DFT results

According to PBEsol ΔSCF on r2SCAN+rVV10 geometries, a surface O atom (bonded to Ga, and to Mo of the adsorbate; 0.3 Å above the adsorbate-free surface's top heavy atom) beside reacted MoO2Cl2 (split into ClMoO2 (on Ga and O) and Cl (on Zn)) on pristine am-InGaZnO$_{4}$ surface (coverage 0.86 per nm²) (remark: its lab check passed, but had no case like this; one small patch, and a learned potential made the glass; other products may be lower; less sure, as electrons probably drifted into a level that the hole pulls down) has an O 1s BE (vs. E$_{vac}$ of the adsorbate-free surface, one-point calibration to experiment) of 537.91 eV and an O 1s BE shift from the substrate signal of 1.82 eV.

At the transition-state theory on HSE06-D3(BJ)//r2SCAN+rVV10 level, the reaction Mo(CO)6 → MoC6O6(NH2)* (in which the surface's Si-N bond parts, with what it took from the surface in brackets) at a full inhibitor layer of pivalic acid (bound by tBuCOOH + NH2* → C5H9O2* + NH3; 3.4 per nm²) on amorphous Si3N4 with 4.3 NH2 and 4.3 NH per nm² (1.16 nm² cell, gas at 10 Pa) (remark: not checked against measurements; from a constrained structure, not a true saddle; its edge-sharing tetrahedra may be unusually reactive; one patch of a glass that a learned potential made; the final products' energy is unknown; the slab has a lower form; with estimated vibrations) shows a log10 of the net rate per site in s⁻¹ at 150 °C, ignoring competing reactions of -58.6, a log10 of the net rate per site in s⁻¹ at 250 °C, ignoring competing reactions of -47.4 and a log10 of the net rate per site in s⁻¹ at 350 °C, ignoring competing reactions of -39.9.